Calculated properties

formula	space group	case	functional	result
Pd2PtAg	Cmmm	-	PBEsol + SOC	EPC constant λ 0.25; relative contribution of the three lowest phonon branches to λ 44 %; superconducting transition temperature 0.00 K; T_c^aniso 0.00 K; phonon-enhanced Sommerfeld coefficient 12 mJ/(K² mol of formula units); total DOS at the Fermi level (both spins) 1.00 per eV per atom
Ag2CdSiS4	I-42m	electrons	HSE06 + SOC	Seebeck coefficient (1e+18 cm⁻³ doping, 300 K) -305 μV K⁻¹; Seebeck coefficient (1e+19 cm⁻³ doping, 300 K) -129 μV K⁻¹; Seebeck coefficient (1e+20 cm⁻³ doping, 300 K) -35 μV K⁻¹
Ba2CuO2F	R-3m	-	r2SCAN meta-GGA	strongest IR peak position 309 cm⁻¹; integrated molar absorption coefficient of the strongest IR band 847 km/mol; total integrated IR intensity 2060 km/mol; maximum polar-mode LO frequency ω_LO 683 cm⁻¹
rubidium tetrathiophosphate	Pnma	-	r²SCAN+rVV10 and r²SCAN	strongest IR peak position 542 cm⁻¹; integrated molar absorption coefficient of the strongest IR band 502 km/mol; total integrated IR intensity 1852 km/mol; maximum polar-mode LO frequency ω_LO 571 cm⁻¹